{"formula": "compacted SiO2 glass", "case": "one HF molecule, at the bottleneck of one simulation cell, within a ring of 10 Si and 10 O, centered 1.78 Å from the nearest atom of the unperturbed glass, shortest contact H···O 1.57 Å", "xc": "rev-vdW-DF2 on r2SCAN+rVV10 geometries", "remark": "not checked against measurements; the glass is a bond-switching model", "permeation activation energy EP (maximum along the most favorable pathway through the glass, measured from the free gas) [eV]": 0.74, "bottleneck energy of the easiest diffusion path through the glass, relative to the most stable site [eV]": 1.09}
{"formula": "ZnGaInO4", "sg": "P2/m", "case": "H_i–Sn_Ga, ordered cations, spin moment of 1 μB in the +1 charge state and 0 μB in the 0 charge state, with the +1 state in a metastable geometry", "xc": "r2SCAN meta-GGA", "remark": "one charge is never the lowest (negative U); the pair isn't bound at some charges", "configuration coordinate displacement ΔQ for the +1/0 transition [amu^½ Å]": 3.12, "largest atomic displacement between the +1 and 0 charge states [angstrom]": 0.39}